Computed values

crystal; symmetry; functional; result
Ag₄NpO₅; I4/m; GGA-PBEsol; cell volume per atom 14 Å³ per atom
cubic UNi₂Sn; -; r²SCAN; "stiffness matrix element C44 43.93 GPa; Poisson's ratio (Hill) 0.347; isotropic aggregate VP 4.377 km s⁻¹; transverse acoustic velocity vT in polycrystalline form 2.120 km s⁻¹; θD^el 278.3 K"